DFT results

Ba3IrTe5 [P63/mcm] by r2SCAN -> calculated band gap 0.0 eV
In2Nb3HS6 [P-3c1] by HSE06 -> calculated band gap 0.0 eV
CsMg4Sb2O6F7 [P312] by r2SCAN -> calculated band gap 3.8 eV
Al2WO6 [P42/mnm] by HSE06 -> calculated band gap 3.0 eV